Simulation summary

[HSE06 on r²SCAN geometries] amorphous ternary oxide containing indium and gallium in a mole ratio of 1 to 2, defect-free (remark: such values missed their lab check, which had only other elements; a learned potential made the glass): mean size of the quadrupole coupling C_Q of ¹¹⁵In (mean over 8 quenched samples) = 231 MHz, mean size of the quadrupole coupling C_Q of ¹¹⁵In (lowest of 8 quenched samples) = 217 MHz, mean size of the quadrupole coupling C_Q of ¹¹⁵In (highest of 8 quenched samples) = 253 MHz, scatter (1σ) of the mean size of the quadrupole coupling C_Q of ¹¹⁵In (over 8 quenched samples) = 12 MHz
[r²SCAN] amorphous In-Ga-Zn oxide (In:Ga:Zn = 2:1:3), 24 In atoms, defect-free, quenched sample 7 (remark: such values missed their lab check, which had only other elements; a learned potential made the glass): mean size of the quadrupole coupling C_Q of ¹¹⁵In (over all) = 207 MHz, mean size of the quadrupole coupling C_Q of ¹¹⁵In (over the 13 bonded to 5 O) = 224 MHz, mean size of the quadrupole coupling C_Q of ¹¹⁵In (over the 11 bonded to 6 O) = 187 MHz